Computed values

Eu-151 Moessbauer spectrometry of EuMn4Al8 in I4/mmm was studied in DFT (r2SCAN), where its isomer shift against EuF3 (Eu) equals -5.6 mm/s, its quadrupole coupling (Eu) equals 8.12 mm/s, its field gradient Vzz (Eu) equals 6.46 ×10²¹ V/m² and its field gradient's asymmetry (Eu) equals 0.00. Within DFT (r2SCAN), ScPd2Ga2 in Pmmn is found to have an energy of formation of -0.72 eV per atom. Within r²SCAN+rVV10, Si(NH3)2F4 in P21/c is found to have an electron mass (at 5° from [101]) of 0.54 m_e, an electron mass (at 18° from [10−1]) of 0.58 m_e and an electron mass (along b) of 0.59 m_e. La3Sn4 in Cmcm was studied in DFT (r2SCAN), where its states at Fermi level with spin-orbit coupling equals 0.40 per eV per atom. Li2Ba2RuO6 in C2/m was studied in DFT (r2SCAN), where its net moment equals 0.18 μB per atom. BaMnPoO6 in P312 was studied in DFT (r2SCAN), where its quadrupole coupling size (O) equals 6.05 MHz and its highest NQR line (O) equals 1.64 MHz. Sc3Pt3CuGe2 in P-62m was studied in DFT (r2SCAN), where its unscreened plasma energy of free electrons equals 3.88 eV, its least unscreened plasma energy over polarisations equals 2.65 eV, its lowest plasmon equals 12.85 eV, its sunlight absorbed by an opaque piece equals 45 %, its daylight through a 10 nm film equals 29 % and its width of hyperbolic range equals 0.00 eV. Within DFT (r2SCAN), CoRuGaAl in F-43m is found to have a unscreened plasma energy of free electrons of 5.03 eV, a lowest plasmon of 20.11 eV, a plasmonic quality −ε1/ε2 at 633 nm of 0.07, a sunlight absorbed by an opaque piece of 45 %, a daylight through a 10 nm film of 29 % and a mean interband ε2 from 800 to 2500 nm of 23. europium dihydride in P63/mmc was studied in DFT (r2SCAN), where its colour CIELAB (L*) equals 49, its colour CIELAB (a*) equals 4, its colour CIELAB (b*) equals 15 and its colour CIELAB (C*) equals 15. Within DFT (r2SCAN), Sc6Sn2Si in P-62m is found to have a states at the Fermi level per eV per atom of its element (Sc 3d) of 0.56, a states at the Fermi level per eV per atom of its element (Sn 5s) of 0.002, a states at the Fermi level per eV per atom of its element (Sn 5p) of 0.14 and a states at the Fermi level per eV per atom of its element (Si 3p) of 0.058. Within r²SCAN+rVV10, K2YPaS4 in P2/m is found to have an electrons per atom (filled shells, K 3p) of 6.0, a band centre from the Fermi level (filled shells, K 3p) of -15.29 eV, an electrons per atom (filled shells, Y 4d) of 1.8, an electrons per atom (filled shells, Pa 6d) of 2.5, an electrons per atom (filled shells, Pa 5f) of 1.9 and a band centre from the Fermi level (filled shells, Pa 5f) of -1.06 eV. Within r²SCAN+rVV10, La4N2S3 in C2/m is found to have a field gradient Vzz (N) of -1.71 ×10²¹ V/m², a field gradient's asymmetry (N) of 0.25, a quadrupole coupling size (N) of 0.844 MHz and a highest NQR line (N) of 0.686 MHz. Within DFT (r2SCAN), CsBaHg4 in P6/mmm is found to have a mean Bader charge (Cs) of 0.70 e, a mean Bader charge (Ba) of 1.30 e and a mean Bader charge (Hg) of -0.50 e. Within DFT (r2SCAN), YMnCuGe2 in I-4m2 is found to have a states at the Fermi level per eV per atom of its element (Y 4d) of 0.57, a states at the Fermi level per eV per atom of its element (Mn 3d) of 0.64, a states at the Fermi level per eV per atom of its element (Cu 3d) of 0.14, a states at the Fermi level per eV per atom of its element (Ge 4s) of 0.029 and a states at the Fermi level per eV per atom of its element (Ge 4p) of 0.24. Na4PaU3N8 in R-3m was studied in DFT (r2SCAN), where its sizes of spin moments (with spin-orbit coupling, U) equals 0.83 μB and its net spin moment (with spin-orbit coupling) equals 0.91 μB per formula unit. Within hybrid DFT (HSE06), TlPdPuS3 in Cmcm is found to have a computed band gap of 0.51 eV.